First-principles data

PbGe7 in Pmm2
functional: DFT-PBE
enthalpy of formation: 0.1 eV/atom

C3Si3N8 in #6
functional: PET-OMat-S (machine-learned potential)
enthalpy of formation: 0.0 eV/atom

LiLaTi2O6 in P4/mmm
functional: MACE-MPA-0 (machine-learned potential)
enthalpy of formation: -3.2 eV/atom

lanthanum scandate in #156
functional: WC
remark: doubtful: it includes the strain energy of another functional's geometry
enthalpy of formation: -3.4 eV/atom

PdIr3SiGe3 in Pm
functional: DFT-PBE
enthalpy of formation: -0.4 eV/atom

tetramanganese nitride in #215
functional: PET-OMat-S (machine-learned potential)
enthalpy of formation: 0.1 eV/atom
measured: Mn4N (ε, Pm-3m): formation enthalpy -30.3 kcal/mol (298.15 K, combustion calorimetry)

sodium bismuth sulfide in #166
functional: DFT-PBEsol
enthalpy of formation: -0.8 eV/atom

Zr2CS2 in #139
functional: DFT-PBE
remark: doubtful: it includes the strain energy of another functional's geometry
enthalpy of formation: -0.9 eV/atom

NbTiCr2N2 (niobium titanium chromium nitride) in #99
functional: PET-OMat-S (machine-learned potential)
enthalpy of formation: -0.9 eV/atom

intermetallic NiRu in #123
functional: PET-OMat-S (machine-learned potential)
enthalpy of formation: 0.2 eV/atom

ordered Nb0.5Ta0.5Ge in #123
functional: PET-MAD-S 1.6 (machine-learned potential)
enthalpy of formation: 0.0 eV/atom

MoH (molybdenum hydride) in #131
functional: DFT-PBEsol
enthalpy of formation: 0.1 eV/atom